Calculated properties

2H-tungsten disulfide, complex of sulfur-site carbon and sulfur-site carbon, 2H polytype at the experimental lattice, D3h defect in the 0 charge state; hybrid DFT (HSE06); length of the defect's C-C bond: 1.760 Å